Computed values

compound & system & method & remark & result \\
\hline
Al(hfac)Cl adsorbed on Al-terminated θ-CuAl2(001) & hfac: hexafluoroacetylacetonate & RPBE//rev-vdW-DF2 & the same calculation in rev-vdW-DF2 missed its lab check & formation energy (against Al(s), HCl(g), H2O(g), CH4(g), HF(g) and H2(g)) 7.95 eV \\
Ni(cyclo[CCHCHCHCH])Cp adsorbed on Ni(111) & - & RPBE//rev-vdW-DF2 & the same calculation in rev-vdW-DF2 missed its lab check & formation energy (against Ni(s), CH4(g) and H2(g)) 13.18 eV \\
NH adsorbed on Si-terminated NiSi2(111) & - & rev-vdW-DF2 & this method missed its lab check & formation energy (against NH3(g) and H2(g)) 0.39 eV \\
TiF adsorbed on Si-terminated C49-TiSi2(021) (axes a < c < b) & - & r²SCAN+rVV10//rev-vdW-DF2 & the same calculation in rev-vdW-DF2 missed its lab check & formation energy (against Ti(s), HF(g) and H2(g)) -2.91 eV \\
cyclic adsorbate cyclo[C(CH2CH2)CHCHCHCHCH] on a Ru(10-15) slab & - & optB88-vdW//rev-vdW-DF2 & the same calculation in rev-vdW-DF2 missed its lab check & formation energy (against CH4(g) and H2(g)) 5.15 eV \\
extra H atom at an interstitial site near the amorphous Al2O3/amorphous InGa3Zn2O8 interface & depth of 4.0 Å in amorphous InGa3Zn2O8 from interface 1, 1 O neighbor(s) in charge state +1, 1 Ga and 1 Zn neighbor(s) in charge state -1, EF = E_VBM of a-InGa3Zn2O8, referenced to molecular H2 & HISS & one site in one model; includes a wider rearrangement of the stack; not checked against measurements & formation energy (charge 0) 2.97 eV; formation energy (charge -1) 4.29 eV \\
Si vacancy near the interface of SiO2 on 4H-SiC(11-20) & 5.3 Å into the 4H-SiC from interface 2, at a site bonded to 4 C, Fermi level at the VBM of 4H-SiC, against Si & r²SCAN & one site in one model; not checked against measurements & formation energy (charge -1) 8.43 eV; formation energy (charge -2) 10.42 eV; formation energy (charge -3) 12.90 eV; formation energy (charge -4) 15.81 eV \\
single water molecule incorporated molecularly or as two hydroxyl groups in amorphous indium gallium zinc oxide (In:Ga:Zn = 1:1:2) & at a site beside a void where it rests at charge 0 as two hydroxyls, with O bonded to Ga at 1.85 Å, Zn at 2.07 Å, and O bonded to Zn at 2.03 Å, In at 2.19 Å, Zn at 2.44 Å, Fermi level at the conduction band minimum, against water vapour & HISS & a learned potential made the glass; not checked against measurements, and a related check on crystals missed; without dispersion; one site in one model & formation energy (charge 0) -1.07 eV \\
atomic hydrogen on the cobalt/silicon-terminated (100) face of CoSi precovered with silicon at 12.8 atoms/nm² & lateral cell area: 1.17 nm² & rev-vdW-DF2 & this method missed its lab check on clean surfaces; the surface itself rearranges & formation energy (against H2(g)) -0.20 eV; change in adsorption energy from the clean surface (positive if weaker) 0.02 eV \\
interstitial H near the Al2O3/Al0.25Ga0.75N(0001) interface & 1.2 Å into the amorphous Al2O3 from interface 1, the Ga face, (0001), of Al0.25Ga0.75N against Al2O3, bonded to 1 O at charge +1, bonded to 1 Al at charge -1, Fermi level at the VBM of Al0.25Ga0.75N, against H2 molecules & HSE & one site in one model; the H stays a proton, with its electrons on the stack's own atoms; not checked against measurements & formation energy (charge 0) 1.55 eV \\
adsorbed CH3C(O)2CHC(CH3)O on Rh(211) & - & optB88-vdW//rev-vdW-DF2 & the same calculation in rev-vdW-DF2 missed its lab check & formation energy (against CH4(g), H2O(g) and H2(g)) 4.38 eV \\
a-In-Ga-Zn-O (In:Ga:Zn = 1:4:1) containing an O_i defect & at a site where it rests at charge 0 as a peroxide ion, with O bonded to Ga at 1.91 Å, Zn at 1.94 Å, and O bonded to Ga at 1.86 Å, In at 2.26 Å, Fermi level at the conduction band minimum, against ½O2 & HISS & a learned potential made the glass; not checked against measurements, and a related check on crystals missed; a single hole may be bound too weakly; one site in one model & formation energy (charge -1) -0.07 eV \\
Cl_i in amorphous Ga2O3 & site where it sits as a chloride ion in charge state -1, Cl bonded to two Ga atoms at 2.24 and 2.67 Å, EF at the CBM, relative to ½Cl2 & HSE & a learned potential made the glass; not checked against measurements; one site in one model & formation energy (charge -1) -1.15 eV \\
an O vacancy near the interface of monoclinic ZrO2(001) on amorphous SiO2 & 1.5 Å into the monoclinic ZrO2 from interface 1, at a site bonded to 3 Zr, Fermi level at the VBM of monoclinic ZrO2, against O2 molecules & r²SCAN & one site in one model; includes a wider rearrangement of the stack; not checked against measurements & formation energy (charge +2) 0.86 eV \\
adsorbed CH2CH(CH)O on Mo(111) & - & RPBE//rev-vdW-DF2 & the same calculation in rev-vdW-DF2 missed its lab check & formation energy (against CH4(g), H2O(g) and H2(g)) 3.50 eV \\
Ta(CH3)3 on N-terminated ε-TaN(10-11) & - & rev-vdW-DF2 & this method missed its lab check & formation energy (against Ta(s), CH4(g) and H2(g)) 0.53 eV \\